Computed values

a-Al2O3/a-In3GaZn2O8 stack, added Ti atom (bonded to 5 O at 1.74 to 2.08 Å; 2.3 Å into the amorphous In3GaZn2O8 from the interface) at Ti on In's site with added H (charge +2; 1.9 Å into the amorphous In3GaZn2O8 from the interface) in a stack / HSE06 (remark: one small model of the interface) / intrinsic-atomic-orbital (IAO) charge of Ti (ground state): 1.52 e